First-principles data

| Crystal | Space group | System | Functional | Electronic DOS in a window of about ±0.2 eV centered on the Fermi energy [states/eV per atom] |
|---|---|---|---|---|
| tetragonal Y-Pt-Pd compound Y4Pt3Pd | #123 | - | PBEsol+SOC | 0.570 |
| orthorhombic Ga2Ni2RuCuTa2 | #21 | fixed V2CuRuNi2Ga2 cell | r2SCAN | 0.433 |